Simulation summary

Crystal  Space group  Functional  Remark  ΔH_mix relative to BaO (Fm3̄m) and CaO (Fm3̄m) [meV per atom]
ordered Ba₀.₇₅Ca₀.₂₅O  Pm3̄m  DFT (PBEsol)  doubtful: the cell and its end members may not have kept one structure  121.0